DFT results

formula  symmetry  system  functional  remark  result
sodium titanium nitride (Na₂TiN₂)  P3̄m1, no. 164  -  HSE  -  density of electronic states g(E) within roughly 0.2 eV on either side of the Fermi level 0.175 states/eV per atom; G_VRH 20.56 GPa; Young's modulus E in the Hill approximation 53.11 GPa; C11 195.2 GPa; C12 50.52 GPa; C13 5.24 GPa
GaYSiGe  P4/mmm, no. 123  -  GGA-PBEsol  -  density of electronic states g(E) within roughly 0.2 eV on either side of the Fermi level 0.396 states/eV per atom
A15 RhCr₃  -  under biaxial strain of +0.5% in the (001) plane  HISS  -  density of electronic states g(E) within roughly 0.2 eV on either side of the Fermi level 0.733 states/eV per atom; strain energy 1.109 meV per atom; mean in-plane normal stress in the tension-positive convention 2.887 GPa
intermetallic Ti₂CuAl  P2₁/m, no. 11  -2.4% [100] uniaxial strain  GGA-PBEsol  -  density of electronic states g(E) within roughly 0.2 eV on either side of the Fermi level 0.755 states/eV per atom; strain energy 3.046 meV per atom; σ_uniaxial (tensile > 0) -2.357 GPa
intermetallic PtAgRu₆  P2/m, no. 10  at the lattice parameters of CoAgRu₆  WC  -  density of electronic states g(E) within roughly 0.2 eV on either side of the Fermi level 0.883 states/eV per atom
In2AlSb3  C2/m  -  v2-sregTM  -  density of electronic states g(E) within roughly 0.2 eV on either side of the Fermi level 0.378 states/eV per atom
intermetallic CoNi₂Ga  P4/mmm, no. 123  under biaxial strain of -1% in the (001) plane  r²SCAN  -  density of electronic states g(E) within roughly 0.2 eV on either side of the Fermi level 0.571 states/eV per atom; average band velocity magnitude at EF 2.924 10⁵ m/s; spin polarization around the Fermi energy -60.99 %; maximum local spin moment 1.777 μ_B; strain energy 1.330 meV per atom; mean in-plane normal stress in the tension-positive convention -2.039 GPa
intermetallic Ni₂PtAl₃  P3m1, no. 156  under biaxial strain of +0.5% in the (101̄0) plane  rVV10  -  density of electronic states g(E) within roughly 0.2 eV on either side of the Fermi level 0.534 states/eV per atom; strain energy 0.449 meV per atom; mean in-plane normal stress in the tension-positive convention 1.075 GPa
intermetallic Fe₆Ga₂Al  C2/m, no. 12  -  r²SCAN  -  density of electronic states g(E) within roughly 0.2 eV on either side of the Fermi level 0.348 states/eV per atom; spin polarization around the Fermi energy -16.76 %; maximum local spin moment 2.726 μ_B
VBAsO  P4/nmm, no. 129  -  PBEsol+SOC  -  density of electronic states g(E) within roughly 0.2 eV on either side of the Fermi level 0.446 states/eV per atom; maximum local spin moment 2.293 μ_B; maximum absolute local orbital moment 0.041 μ_B
1T-PdSe2  P-3m1  +2% uniaxial strain along [1-100], other dimensions held  HSE  -  density of electronic states g(E) within roughly 0.2 eV on either side of the Fermi level 0.303 states/eV per atom; average band velocity magnitude at EF 4.740 10⁵ m/s; strain energy 3.724 meV per atom; σ_uniaxial (tensile > 0) 2.886 GPa
tetragonal YSi₂  -  under biaxial strain of +2.4% in the (001) plane  GGA-PBEsol  -  density of electronic states g(E) within roughly 0.2 eV on either side of the Fermi level 0.467 states/eV per atom; strain energy 5.323 meV per atom; mean in-plane normal stress in the tension-positive convention 1.659 GPa
intermetallic CoCu₃Ni₄  P4/mmm, no. 123  -  r²SCAN  -  density of electronic states g(E) within roughly 0.2 eV on either side of the Fermi level 0.853 states/eV per atom; spin polarization around the Fermi energy -55.54 %; maximum local spin moment 1.986 μ_B
Nb2NiAs  P21/m  -  r²SCAN  -  density of electronic states g(E) within roughly 0.2 eV on either side of the Fermi level 0.587 states/eV per atom; G_VRH 94.37 GPa; Young's modulus E in the Hill approximation 245.6 GPa; Hill-averaged Poisson ratio 0.301; polycrystalline longitudinal sound velocity 6.201 km/s; transverse elastic wave velocity in the polycrystal 3.307 km/s
lanthanum nickel indium silicide (La₂Ni₄InSi₃)  P4̄m2, no. 115  uniaxially strained by -4.5% along [100], zero transverse strain  GGA-PBEsol  -  density of electronic states g(E) within roughly 0.2 eV on either side of the Fermi level 0.705 states/eV per atom; strain energy 22.65 meV per atom; σ_uniaxial (tensile > 0) -9.899 GPa
intermetallic TaCo₂Al₃  P4/mmm, no. 123  -  mBEEF  -  density of electronic states g(E) within roughly 0.2 eV on either side of the Fermi level 0.451 states/eV per atom
NiGeOS  P4/nmm  -  rev-vdW-DF2  -  density of electronic states g(E) within roughly 0.2 eV on either side of the Fermi level 0.496 states/eV per atom
intermetallic Nb₅Ag  Cmmm, no. 65  +1.6% [001] uniaxial strain  GGA-PBEsol  -  density of electronic states g(E) within roughly 0.2 eV on either side of the Fermi level 0.936 states/eV per atom; strain energy 2.055 meV per atom; σ_uniaxial (tensile > 0) 2.260 GPa
yttrium cobalt copper sulfide (Y₄CoCuS₂)  Amm2, no. 38  under biaxial strain of +3% in the (001) plane  TM  -  density of electronic states g(E) within roughly 0.2 eV on either side of the Fermi level 0.657 states/eV per atom
intermetallic Hf₄Ru₅Zn  P4/mmm, no. 123  at 5 GPa  GGA-PBEsol  -  density of electronic states g(E) within roughly 0.2 eV on either side of the Fermi level 0.351 states/eV per atom
MoCs₂Cl₄IBr  I4mm, no. 107  -  r²SCAN  -  density of electronic states g(E) within roughly 0.2 eV on either side of the Fermi level 0.729 states/eV per atom; spin polarization around the Fermi energy 100 %; maximum local spin moment 1.790 μ_B
silver lead bismuth telluride (AgPbBi₂Te₄)  P2/m, no. 10  at 2 GPa  r²SCAN  -  density of electronic states g(E) within roughly 0.2 eV on either side of the Fermi level 0.448 states/eV per atom
WSn2S5Se  P3m1  -  HSE  -  density of electronic states g(E) within roughly 0.2 eV on either side of the Fermi level 0.095 states/eV per atom
hafnium oxide (HfO)  P6̄2m, no. 189  -3% [112̄0] uniaxial strain  GGA-PBEsol  -  density of electronic states g(E) within roughly 0.2 eV on either side of the Fermi level 0.023 states/eV per atom; strain energy 11.26 meV per atom; σ_uniaxial (tensile > 0) -9.833 GPa
cobalt platinum nickel silicide (CoPtNiSi₃)  Pmm2, no. 25  -1.2% [100] uniaxial strain  AM05  -  density of electronic states g(E) within roughly 0.2 eV on either side of the Fermi level 0.549 states/eV per atom
GaMo₂C MAX phase  -  -1.6% [0001] uniaxial strain  r²SCAN  -  density of electronic states g(E) within roughly 0.2 eV on either side of the Fermi level 0.535 states/eV per atom; strain energy 1.251 meV per atom; σ_uniaxial (tensile > 0) -2.260 GPa
intermetallic CrMn₂Cu  Fm3̄m, no. 225  -  r²SCAN  -  density of electronic states g(E) within roughly 0.2 eV on either side of the Fermi level 0.843 states/eV per atom; average band velocity magnitude at EF 2.831 10⁵ m/s; spin polarization around the Fermi energy -42.29 %; maximum local spin moment 3.898 μ_B
PbGeTe₆  P4/mmm, no. 123  -  r²SCAN  -  density of electronic states g(E) within roughly 0.2 eV on either side of the Fermi level 0.380 states/eV per atom
BaPdSb2  Cmcm  -  r²SCAN+SOC  doubtful  density of electronic states g(E) within roughly 0.2 eV on either side of the Fermi level 0.305 states/eV per atom
hafnium tantalum vanadium germanide (HfTaV₂Ge₂)  P4mm, no. 99  -  DFT-LDA  -  density of electronic states g(E) within roughly 0.2 eV on either side of the Fermi level 0.395 states/eV per atom
PtPd3P  C2/m  +1% biaxial strain in the (001) plane  mBEEF  -  density of electronic states g(E) within roughly 0.2 eV on either side of the Fermi level 0.408 states/eV per atom; strain energy 3.465 meV per atom; mean in-plane normal stress in the tension-positive convention 3.401 GPa
intermetallic BaMg₂Ag₄  I4/mmm, no. 139  -  BEEF-vdW  -  density of electronic states g(E) within roughly 0.2 eV on either side of the Fermi level 0.328 states/eV per atom